Simulation summary

HAsTeO5 in P21/c, #14 by r2SCAN+rVV10 → one-dimensional rms displacement of H atoms at 0 K 0.127 Å, one-dimensional rms displacement of As atoms at 0 K 0.038 Å, one-dimensional rms displacement of Te atoms at 0 K 0.035 Å, one-dimensional rms displacement of O atoms at 0 K 0.064 Å
Ge3Te2Se in P3m1 by r2SCAN+rVV10 → one-dimensional rms displacement of Ge atoms at 0 K 0.049 Å, one-dimensional rms displacement of Te atoms at 0 K 0.039 Å, one-dimensional rms displacement of Se atoms at 0 K 0.046 Å